Computed values

Crystal & Space group & Method & Remark & Formation energy [eV per atom] \\
\hline
orthorhombic Ti4Mo3Rh & Pmmm, no. 47 & r²SCAN & - & -0.29 \\
Ca2HgGe & Fm-3m & TPSS & - & -0.66 \\
orthorhombic In2GaN3 & Imm2, no. 44 & r²SCAN & - & -0.24 \\
CdZn3S3Se & R3m & r2SCAN+rVV10 & - & -0.91 \\
tetragonal Y5Ag & P4/mmm, no. 123 & SevenNet-0 (machine-learned potential) & - & -0.13 \\
HfSH2 & R-3m & optB88-vdW & - & -0.93 \\
tetragonal AuInSn & P4/nmm, no. 129 & AM05 & - & -0.12 \\
TiMo3S5Se3 & P3m1 & optPBE-vdW & - & -0.80 \\
rhombohedral NaLi2Sb & R3m, no. 160 & GGA-PBEsol & - & -0.51 \\
tetragonal Ga2AlBAs4 & P-42m, no. 111 & HSE & - & -0.29 \\
monoclinic InGaAl2P3Sb & Cm, no. 8 & HSE & - & -0.46 \\
monoclinic SrCu2Sn2 & C2/m, no. 12 & r2SCAN+SOC & - & -0.38 \\
monoclinic Ti4C3 & C2/m, no. 12 & r²SCAN & - & -0.89 \\
orthorhombic LaCuPt2Zn2 & Cccm, no. 66 & rev-vdW-DF2 & doubtful: it includes the strain energy of another functional's geometry & -0.65 \\
C3Si4Ge7 & R3m & DFT-LDA & - & 0.49 \\
tetragonal BaCaRh2Ge2 & P4mm, no. 99 & SCAN & doubtful: it includes the strain energy of another functional's geometry & -0.83 \\
tetragonal Ca3AsIBr2 & P4/mmm, no. 123 & rMS-RPBEl & - & -1.67 \\
NaAlPoTe & Ima2 & SCAN+rVV10 & - & -0.60 \\
Ca3SbBrCl2 & P4/mmm & PET-OMAD-S (machine-learned potential) & - & -1.86 \\
PtAu2Al & I4/mcm & r2SCAN+SOC & doubtful: it includes the strain energy of another functional's geometry & -0.36 \\
orthorhombic RhPt3B4 & C222, no. 21 & RPA@r2SCAN & - & -0.07 \\
rhombohedral KRhSe2 & R-3m, no. 166 & vdW-DF3-opt2 & - & -0.74 \\
monoclinic Sc3HfTi2P6 & C2/m, no. 12 & HSE & - & -1.48 \\
orthorhombic In2Al2NAs3 & Amm2, no. 38 & GGA-PBEsol & - & -0.23 \\